First-principles data

Calculations on bulk GaP (F-43m) in which 3.12% of the gallium sites are occupied by boron (impurity density 7.7×10²⁰ cm⁻³) (ordered neutral dopants, r2SCAN lattice parameters of the pristine host, site symmetry -43m) with r2SCAN (remark: not checked against measurements) yield a mean B nearest-neighbour bond length of 2.081 Å, a displacement of the B atom from its ideal lattice site of 0.00 Å and an average nearest-neighbor distance of the replaced atom in the undoped crystal of 2.361 Å.